Simulation summary

## Fe15Co (Pm-3m), neutral vacancy on the Fe sublattice (VFe) (site 3 of 4), supercell of 32 atoms, under cobalt-rich conditions
SOGGA results
remark: doubtful: it includes the strain energy of another functional's geometry
formation energy: 2.60 eV

## Sn2Ge4SeTe5 (P1), neutral vacancy on the Te sublattice (VTe) (site 3 of 5), 24-atom supercell, referenced to the pure elements
r2SCAN meta-GGA results
remark: doubtful: it includes the strain energy of another functional's geometry
formation energy: 1.79 eV